Computed values

La₄N₂Te₃ (Pnma); r2SCAN+rVV10; conduction-band effective mass 0.80 m0